Mg<sub>2</sub>B<sub>3</sub> (C2/m, #12) by DFT-PBEsol => electronic DOS in a window of about ±0.2 eV centered on the Fermi energy 0.430 states/eV per atom
FeCdGe2As4 (I-4) by DFT (LDA) => electronic DOS in a window of about ±0.2 eV centered on the Fermi energy 0.582 states/eV per atom, electron spin polarization in an energy window around E<sub>F</sub> -45.43 %, maximum atom-resolved spin moment 2.791 μB
TiBi<sub>2</sub>FeO<sub>6</sub> (R-3, #148) by DFT-PBEsol => electronic DOS in a window of about ±0.2 eV centered on the Fermi energy 0.382 states/eV per atom, electron spin polarization in an energy window around E<sub>F</sub> -99.72 %, maximum atom-resolved spin moment 3.572 μB
Sn<sub>5</sub>C<sub>2</sub>Si<sub>3</sub> (Imm2, #44) by DFT-PBEsol => electronic DOS in a window of about ±0.2 eV centered on the Fermi energy 0.212 states/eV per atom
Sc<sub>2</sub>SiSe (R-3m, #166) by TM => electronic DOS in a window of about ±0.2 eV centered on the Fermi energy 0.257 states/eV per atom, mean Fermi speed 4.947 10⁵ m/s
rutile VO<sub>2</sub> (P4<sub>2</sub>/mnm, #136) by mBEEF => electronic DOS in a window of about ±0.2 eV centered on the Fermi energy 0.446 states/eV per atom, electron spin polarization in an energy window around E<sub>F</sub> 100 %, maximum atom-resolved spin moment 1.186 μB
SrCu<sub>4</sub>Ge<sub>3</sub> (P4/mmm, #123) by DFT-PBEsol => electronic DOS in a window of about ±0.2 eV centered on the Fermi energy 0.400 states/eV per atom
CrMo2C2 (R-3m), on the lattice of VMo2C2 by DFT (r2SCAN) => electronic DOS in a window of about ±0.2 eV centered on the Fermi energy 0.544 states/eV per atom, electron spin polarization in an energy window around E<sub>F</sub> -0.88 %, maximum atom-resolved spin moment 2.072 μB
Mn<sub>3</sub>Fe<sub>2</sub>Pt (P3m1, #156) by DFT (LDA) (remark: not the ground state) => electronic DOS in a window of about ±0.2 eV centered on the Fermi energy 1.818 states/eV per atom, electron spin polarization in an energy window around E<sub>F</sub> 8.45 %, maximum atom-resolved spin moment 2.885 μB
CsTcF<sub>6</sub> (R-3m, #166), (0001) plane strained biaxially by +1.5% by DFT (r2SCAN) (remark: doubtful: the average over energy may be far from the value at the Fermi level itself, and can even change the other way) => electronic DOS in a window of about ±0.2 eV centered on the Fermi energy 1.959 states/eV per atom
Cs<sub>2</sub>LiVI<sub>6</sub> (P-3m1, #164) by PBEsol+SOC => electronic DOS in a window of about ±0.2 eV centered on the Fermi energy 0.686 states/eV per atom, maximum atom-resolved spin moment 1.983 μB, highest atom-resolved orbital moment m<sub>L</sub> in absolute value 0.110 μB
fluorite-type PtSn<sub>2</sub>, +1.5% (111) biaxial strain, out-of-plane dimension fixed by LDA+SOC => electronic DOS in a window of about ±0.2 eV centered on the Fermi energy 0.395 states/eV per atom, mean Fermi speed 8.047 10⁵ m/s
Cu<sub>3</sub>Co<sub>4</sub>Si (I4/mmm, #139) by DFT-PBEsol => electronic DOS in a window of about ±0.2 eV centered on the Fermi energy 1.093 states/eV per atom, electron spin polarization in an energy window around E<sub>F</sub> -67.15 %, maximum atom-resolved spin moment 0.801 μB, MAE per atom (> 0 for easy axis) 0.003 meV atom⁻¹, magnetocrystalline anisotropy constant K (K > 0 for an easy axis) 0.040 MJ/m³, M<sub>orb</sub> for the most magnetic atomic species 0.045 μB
WPt<sub>7</sub> (I4/mmm, #139) by hybrid DFT (HSE06) => electronic DOS in a window of about ±0.2 eV centered on the Fermi energy 0.595 states/eV per atom
HfTi<sub>3</sub>N<sub>2</sub> (P4mm, #99), [001] axis strained uniaxially by +2.25% by DFT-PBEsol => electronic DOS in a window of about ±0.2 eV centered on the Fermi energy 0.479 states/eV per atom, strain energy per atom 4.576 meV atom⁻¹, uniaxial tensile stress (negative in compression) 4.967 GPa
LaLuNi<sub>4</sub>Ga<sub>2</sub> (P-6m2, #187) by hybrid DFT (HSE06) => electronic DOS in a window of about ±0.2 eV centered on the Fermi energy 0.431 states/eV per atom, shear modulus (VRH average) 36.85 GPa, VRH-averaged elastic modulus E 97.99 GPa, elastic stiffness coefficient c<sub>11</sub> 183.8 GPa, elastic stiffness coefficient c<sub>12</sub> 92.26 GPa, elastic stiffness coefficient c<sub>13</sub> 53.40 GPa
AuAgPd<sub>2</sub>In<sub>2</sub> (P3m1, #156), (0001) plane strained biaxially by +2% by DFT (r2SCAN) => electronic DOS in a window of about ±0.2 eV centered on the Fermi energy 0.364 states/eV per atom, average in-plane stress (tensile positive) 4.554 GPa
NbMo<sub>5</sub>Ir<sub>2</sub> (P-4m2, #115) by MS2 => electronic DOS in a window of about ±0.2 eV centered on the Fermi energy 1.113 states/eV per atom
NdNiAl<sub>2</sub> (Cmcm, #63), [001] axis strained uniaxially by -1% by DFT (r2SCAN) => electronic DOS in a window of about ±0.2 eV centered on the Fermi energy 0.618 states/eV per atom, electron spin polarization in an energy window around E<sub>F</sub> 2.11 %, maximum atom-resolved spin moment 2.901 μB
Pd<sub>7</sub>In (I4/mmm, #139), at p = 2.5 GPa by SCAN => electronic DOS in a window of about ±0.2 eV centered on the Fermi energy 1.183 states/eV per atom
Mo<sub>2</sub>CuCo<sub>5</sub> (Amm2, #38) by DFT-PBEsol => electronic DOS in a window of about ±0.2 eV centered on the Fermi energy 0.800 states/eV per atom
Nb3WCN2 (Imm2) by DFT (r2SCAN) => electronic DOS in a window of about ±0.2 eV centered on the Fermi energy 0.339 states/eV per atom
Sr2Mo2CP2 (C2/m) by MS-B86bl => electronic DOS in a window of about ±0.2 eV centered on the Fermi energy 0.649 states/eV per atom
TiCo<sub>7</sub> (Fm-3m, #225), (001) plane strained biaxially by -2.25% by DFT (LDA) => electronic DOS in a window of about ±0.2 eV centered on the Fermi energy 1.334 states/eV per atom, electron spin polarization in an energy window around E<sub>F</sub> -26.34 %, maximum atom-resolved spin moment 1.260 μB, strain energy per atom 10.43 meV atom⁻¹, average in-plane stress (tensile positive) -7.068 GPa